Crystal & Symmetry & Method & Remark & Magnetic moment [μB/atom] \\
\hline
Rh6PrGe4 & P-6m2 & r2SCAN & 4f moments left out & 0.00 \\
InOBr & Pmmn, no. 59 & r2SCAN+rVV10 & - & 0.00 \\
Re$_{2}$Os$_{2}$Ir & Cmcm, no. 63 & r2SCAN & - & 0.00 \\
SnF$_{3}$ & R$\bar{3}$, no. 148 & r2SCAN & - & 0.00 \\
NbPSe & Immm & PBE & - & 0.00 \\
NdThP$_{3}$Se & P2$_{1}$/m, no. 11 & r2SCAN & 4f moments left out & 0.00 \\
EuRu$_{2}$Ga$_{2}$B & P4/mmm, no. 123 & r2SCAN & - & 0.00 \\
PtGaGe & Pnma, no. 62 & r2SCAN & - & 0.00 \\
TlBi2ReO8 & C2/m & r2SCAN & - & 0.00 \\
Cd$_{4}$In$_{3}$Ga$_{5}$S$_{16}$ & P$\bar{4}$, no. 81 & r2SCAN+rVV10 & - & 0.00 \\
Li$_{4}$TeO$_{5}$ & P$\bar{1}$, no. 2 & r2SCAN & - & 0.00 \\
trigonal SmF$_{3}$ & - & r2SCAN & 4f moments left out & 0.00 \\
YNi$_{2}$ & Fd$\bar{3}$m, no. 227 & r2SCAN & - & 0.00 \\
AgBiTe$_{2}$ & R$\bar{3}$m, no. 166 & r2SCAN+rVV10 & - & 0.00 \\
TlAlS$_{2}$ & C2/m, no. 12 & HSE06 & - & 0.00 \\
Mg$_{2}$Ni$_{3}$Si Laves phase & - & r2SCAN & - & 0.00 \\
BaSrAgGe$_{2}$ & Cmcm, no. 63 & PBE & - & 0.00 \\
ReSiB2P3 & P63mc & r2SCAN & - & 0.00 \\
MgGeTeO$_{6}$ & P$\bar{3}$1c, no. 163 & r2SCAN+rVV10 & - & 0.00 \\
CaGdPt$_{2}$ & Fm$\bar{3}$m, no. 225 & r2SCAN & - & 1.81 \\
Ni3ZnN & Pm-3m & r2SCAN & - & 0.00 \\
LiCaHf$_{2}$Sn$_{2}$ & P$\bar{4}$m2, no. 115 & PBE & - & 0.00 \\
KLa2PTe2 & P-3m1 & r2SCAN+rVV10 & - & 0.00 \\
pyrochlore Tm$_{2}$Sn$_{2}$O$_{7}$ & - & r2SCAN & 4f moments left out & 0.00 \\
1T-ZrS$_{2}$ & - & r2SCAN+rVV10 & - & 0.00 \\
MnNiP & Pnma, no. 62 & r2SCAN & - & 0.00 \\
CaGe & Cmcm, no. 63 & r2SCAN & - & 0.00 \\
AcPt$_{2}$Pb$_{2}$ & P2$_{1}$/m, no. 11 & r2SCAN & - & 0.00 \\
Ba2(O2)Cl2 & C2/m & vdW-DF-cx & - & 0.00 \\
Rh$_{2}$PbSi & Pmmn, no. 59 & r2SCAN & - & 0.00 \\
Ag$_{2}$Si$_{4}$O$_{9}$ & P1, no. 1 & r2SCAN & - & 0.00 \\
Ra$_{2}$Sc$_{2}$O$_{5}$ & Ima2, no. 46 & r2SCAN & - & 0.00 \\